Computed values

When tetragonal MgAu5P (space group P4/mmm) is calculated with GGA-PBEsol, the compression modulus is 132 GPa.
When tetragonal MnNi2Ga3 (space group P4/mmm) is calculated with GGA-PBEsol (remark: not the ground state), the formation energy from the elements is -0.3 eV atom⁻¹.